Computed values

According to r²SCAN on HSE06 geometries, Al-site Ge neighboring Al-site Ga in AlN (aluminum nitride) (charge 0, spin 1/2, about Cs symmetry, nucleus: N with 3 Al at 1.86 to 1.89 Å and 1 Ge at 1.99 Å, 1.99 Å from the atom with the most spin) (remark: this charge is never the stable one; in a test radical the isotropic part was over 25% off the all-electron value) has a ¹⁴N Fermi contact hyperfine constant of 74.6 MHz and a ¹⁴N dipolar HFCC A_dip (A∥ = A_iso + 2A_dip) of 5.68 MHz.